{"formula": "Ni₃Au₂Sn₂", "sg": "No. 166", "xc": "DFT-r2SCAN", "resistivity times mean free path along worst axis [×10⁻¹⁶ Ω m²]": 14.5}